DFT results

- V3CrIr4 in No. 65: r²SCAN net moment 0.03 μB/atom